Ge2Bi2Te5 [R3m] (+1% biaxial strain in the (0001) plane) was studied in rev-vdW-DF2, where its lattice constant a equals 4.330 Å, its lattice constant c equals 53.49 Å, its density equals 6.888 g/cm³, its mean distance to the nearest neighbour equals 2.999 Å, its shortest distance from Te to its first shell of neighbours equals 2.861 Å and its longest distance from Te to its first shell of neighbours equals 3.295 Å. In the lab, unstrained Ge2Bi2Te5 (trigonal, P-3m1) shows a density of 7.17 g/cm³ (293 K, calculated from lattice parameters).

Within PBE, C6Si5Sn [R3] is found to have a lattice constant a of 5.504 Å, a lattice constant c of 15.64 Å, a density of 4.021 g/cm³, a mean distance to the nearest neighbour of 1.918 Å, a shortest distance from Si to its first shell of neighbours of 1.874 Å and a longest distance from Si to its first shell of neighbours of 1.980 Å.